DFT results

| Compound | Space group | Functional | Result |
|---|---|---|---|
| La3Ir2B2N3 | I4/mmm | r2SCAN | quadrupole coupling size (B) 1.17 MHz; highest NQR line (B) 0.587 MHz |
| rubidium potassium uranium sulfide (RbK2U2S7) | No. 63 | r2SCAN+rVV10 | magnetisation 0.034 T |